DFT results

* wurtzite aluminium antimonide [#186], (10$\bar{1}$0) face, 3.8 Å film: PBE0@PBE electron affinity (EA) 2.7 eV [experiment: AlSb (zincblende, F-43m): electron affinity = 3.65 eV]
* TaReS$_4$ (tantalum rhenium sulfide) [#6], two-dimensional crystal, 3 layers: optB86b-vdW (remark: doubtful) electron affinity (EA) 4.7 eV
* HfOTe [#156], (11$\bar{2}$0) face, 8.8 Å film: optB88-vdW electron affinity (EA) 4.5 eV
* Ga$_2$AlSbAs$_2$ [#44], (100) face, 8.3 Å film: GGA-PBEsol electron affinity (EA) 4.1 eV
* GeSi$_2$ [#12], (100) face, 11.7 Å film, hydrogen-capped: LDA electron affinity (EA) 3.8 eV
* orthorhombic SrCuO$_2$, (001) face, 4.0 Å film: GGA-PBE electron affinity (EA) 3.8 eV
* SrF$_2$ (strontium difluoride), (110)-cut slab, about 8 Å thick, with Ca for the outermost Sr: GGA-PBEsol electron affinity (EA) 1.2 eV
* α-tin(II) oxide [#129], two-dimensional crystal, 2 layers: r²SCAN+D3(BJ) electron affinity (EA) 3.5 eV [experiment: SnO (P4/nmm): electron affinity = 3.8 eV (printed film about 4 nm thick, UPS)]
* zinc-blende tin monocarbide [#216], (110) face, 5.3 Å film, hydrogen-capped: PBE+D3 electron affinity (EA) 2.4 eV
* Ge2CO2 [I-4m2], sheet, 2 layers: PBE+D3(BJ) electron affinity (EA) 6.0 eV
* Li3PSe4 [I-42m], (100) surface, 14.9 Å film: GGA-PBE electron affinity (EA) 4.0 eV
* CaAgAs (calcium silver arsenide) [#194], (11$\bar{2}$0) face, 6.6 Å film: PBE+D3(BJ) electron affinity (EA) 4.1 eV
* GaNO4 [I-4], (100) surface, 9.1 Å film: GGA-PBE electron affinity (EA) 4.3 eV
* LiCoF4 [P21/c], (010) surface, 7.2 Å film: r²SCAN+rVV10 (remark: not the ground state) electron affinity (EA) 7.1 eV
* Ga6TeSe3S2 [Cm], sheet, 1 layer: PBE+D3(BJ) (remark: doubtful) electron affinity (EA) 4.0 eV
* cubic BAs [F-43m], (110) surface, 8.5 Å film: LDA electron affinity (EA) 4.9 eV
* MgSnSSe [#160], (11$\bar{2}$0) face, 5.9 Å film: LDA electron affinity (EA) 3.5 eV
* Na3VO4 [I-42m], (100) surface, 12.5 Å film: HSE electron affinity (EA) 2.6 eV
* rock-salt NaCl [Fm-3m], (110) surface, 21.8 Å film: GGA-PBE electron affinity (EA) 1.8 eV [experiment: NaCl (Fm-3m): electron affinity = 0.5 eV (single crystal, from Ag vacuum threshold minus Ag contact barrier, internal photoemission threshold)]
* K$_2$HgO$_2$ (potassium mercury oxide) [#139], (100) face, 7.8 Å film: HSE06@PBE electron affinity (EA) 1.3 eV
* BiSbSTe$_2$ [#12], two-dimensional crystal, 2 layers: LDA electron affinity (EA) 4.7 eV
* LaNbO$_4$ (lanthanum orthoniobate) [#88], (001) face, 8.6 Å film: GGA-PBE electron affinity (EA) 2.9 eV
* MgO [Fm-3m], (001) surface, 12.6 Å film: HSEsol electron affinity (EA) 1.1 eV [experiment: MgO (Fm-3m): electron affinity = 1 eV]
* ordered Sc$_{0.5}$In$_{0.5}$N [#123], (110) face, 4.6 Å film: GGA-PBEsol electron affinity (EA) 3.8 eV